When monoclinic PtNb₂S₄Se₂ (C2/m) is calculated with r2SCAN+D3(BJ), the lowest optical phonon frequency at Γ (imaginary shown as negative) is 67.66 1/cm.
We ran r²SCAN on monoclinic InAlTe₃ (P2₁/m) and found that its lowest optical phonon frequency at Γ (imaginary shown as negative) is 20.27 1/cm.
We ran GGA-PBEsol on BaZrSb2O8 (P-3m1) and found that its lowest optical phonon frequency at Γ (imaginary shown as negative) is -76.18 1/cm, its one-third of the trace of the high-frequency dielectric tensor is 3.709, its mean long-wavelength refractive index is 1.926 and its birefringence (ne − no) is -0.045.
We ran PET-OMat-S (machine-learned potential) on monoclinic Sn₄PbGeS₂Te₄ (Cm) and found that its lowest optical phonon frequency at Γ (imaginary shown as negative) is 33.70 1/cm.
We ran HSE06 on cubic Gd₃ScO (Pm-3m) (at 1.5 GPa) (remark: not the ground state) and found that its lowest optical phonon frequency at Γ (imaginary shown as negative) is 95.03 1/cm.
When Sn3TeS2Se3 (P3m1) is calculated with r2SCAN+rVV10, the lowest optical phonon frequency at Γ (imaginary shown as negative) is 16.98 1/cm.
When CdMg4O5 (I-4m2) is calculated with r²SCAN, the lowest optical phonon frequency at Γ (imaginary shown as negative) is 77.75 1/cm, the one-third of the trace of the high-frequency dielectric tensor is 3.243, the mean long-wavelength refractive index is 1.801 and the birefringence (ne − no) is -0.011.
We ran r²SCAN on orthorhombic In₂Ga₂AlP₅ (Imm2) and found that its lowest optical phonon frequency at Γ (imaginary shown as negative) is 63.09 1/cm, its mean phonon thermal conductivity κph at a temperature of 300 K is 26.54 W m⁻¹ K⁻¹ and its mean κ_lat of the monoisotopic crystal at T = 300 K is 26.88 W m⁻¹ K⁻¹.
We ran MACE-MPA-0 (machine-learned potential) on monoclinic CaH₄O₂BrCl (Cm) (remark: doubtful) and found that its lowest optical phonon frequency at Γ (imaginary shown as negative) is 42.50 1/cm.
We ran r2SCAN+D3(BJ) on trigonal Hf₂ZrSeTe₅ (P3m1) (at 8 GPa) and found that its lowest optical phonon frequency at Γ (imaginary shown as negative) is 32.95 1/cm.
When rhombohedral TlSiP (R3m) is calculated with MACE-MPA-0 (machine-learned potential), the lowest optical phonon frequency at Γ (imaginary shown as negative) is 29.53 1/cm.
We ran EAM (force field) on trigonal TiCuAl₃ (P3m1) and found that its lowest optical phonon frequency at Γ (imaginary shown as negative) is 90.50 1/cm.
When Cs2HfBr5I (I4mm) (-1% uniaxial strain along [110]) is calculated with GGA-PBEsol, the lowest optical phonon frequency at Γ (imaginary shown as negative) is 20.63 1/cm, the one-third of the trace of the high-frequency dielectric tensor is 3.669 and the mean long-wavelength refractive index is 1.915.
We ran PET-OMAD-S (machine-learned potential) on orthorhombic AlO (Imm2) (on the lattice of GaO) and found that its lowest optical phonon frequency at Γ (imaginary shown as negative) is 190.2 1/cm.
When hexagonal Zr₆PtAl₂ (P-62m) is calculated with PET-OMAD-S (machine-learned potential), the lowest optical phonon frequency at Γ (imaginary shown as negative) is 59.57 1/cm.
When BaSrF2 (R-3m) (-1.5% biaxial strain in the (0001) plane) is calculated with BLYP, the lowest optical phonon frequency at Γ (imaginary shown as negative) is 65.18 1/cm.
We ran MEAM (force field) on CoCu5 (P4/mmm) (+2.25% uniaxial strain along [001]) and found that its lowest optical phonon frequency at Γ (imaginary shown as negative) is 76.65 1/cm.
When orthorhombic SrO₂ (Cmcm) (on the lattice of CaO2) is calculated with PBEsol+D3, the lowest optical phonon frequency at Γ (imaginary shown as negative) is -110.2 1/cm.
When orthorhombic Rb₂VCl₃F (Immm) (+2.4% uniaxial strain along [001]) is calculated with r²SCAN (remark: not the ground state), the lowest optical phonon frequency at Γ (imaginary shown as negative) is 48.25 1/cm.
We ran PET-OMAD-S (machine-learned potential) on tetragonal ordered MgSe₀.₂₅Te₀.₇₅ (I-42m) and found that its lowest optical phonon frequency at Γ (imaginary shown as negative) is 45.36 1/cm.
We ran GGA-PBEsol on orthorhombic RbCa₂Cl₅ (Immm) and found that its lowest optical phonon frequency at Γ (imaginary shown as negative) is 40.52 1/cm.
We ran GGA-PBEsol on tetragonal Ag₂Cu₂TiS₄ (I-42m) and found that its lowest optical phonon frequency at Γ (imaginary shown as negative) is 51.98 1/cm, its one-third of the trace of the high-frequency dielectric tensor is 8.521 and its mean long-wavelength refractive index is 2.919.
When monoclinic ordered Sn₀.₂₅Si₀.₁₂₅Ge₀.₆₂₅ (Cm) (+2% biaxial strain in the (001) plane) is calculated with GGA-PBEsol, the lowest optical phonon frequency at Γ (imaginary shown as negative) is 46.43 1/cm.
We ran SevenNet-0 (machine-learned potential) on orthorhombic Hf₂NiSi₂ (Immm) (on the lattice of Hf2PdSi2) and found that its lowest optical phonon frequency at Γ (imaginary shown as negative) is 71.90 1/cm.
We ran HISS on tetragonal ScRhPt₂ (P4/mmm) (-1% uniaxial strain along [100]) and found that its lowest optical phonon frequency at Γ (imaginary shown as negative) is 126.0 1/cm.
We ran LDA on cubic Ta₂CrCo (Fm-3m) and found that its lowest optical phonon frequency at Γ (imaginary shown as negative) is 162.1 1/cm.
When tetragonal SrIrCoB₂ (I-4m2) is calculated with HSE12s, the lowest optical phonon frequency at Γ (imaginary shown as negative) is 99.27 1/cm.
We ran GGA-PBEsol on cubic perovskite BaMoO₃ (Pm-3m) (+3.6% biaxial strain in the (001) plane) and found that its lowest optical phonon frequency at Γ (imaginary shown as negative) is 119.5 1/cm.
When HfSnPt2Se8 (P2/m) (+2.4% uniaxial strain along [100], other dimensions held) is calculated with r2SCAN+D3(BJ), the lowest optical phonon frequency at Γ (imaginary shown as negative) is -54.09 1/cm.
When tetragonal GaAlNAs (P-4m2) is calculated with r²SCAN, the lowest optical phonon frequency at Γ (imaginary shown as negative) is 80.28 1/cm.
When monoclinic Mg₂Cd₂Hg₂TeS₅ (C2) (-1.5% uniaxial strain along [010]) is calculated with HSE06, the lowest optical phonon frequency at Γ (imaginary shown as negative) is 24.06 1/cm.
We ran GGA-PBEsol on kesterite Ag₂ZnSnTe₄ and found that its lowest optical phonon frequency at Γ (imaginary shown as negative) is 30.08 1/cm.